Simulation summary

compound  case  theory  spin population of each CH moiety from Hirshfeld analysis  sum of Hirshfeld atomic spin populations over the NH group
gaseous HNiPr2⁺  doublet, cation of: diisopropylamine  ωB97X-D3(BJ)  0.06  0.69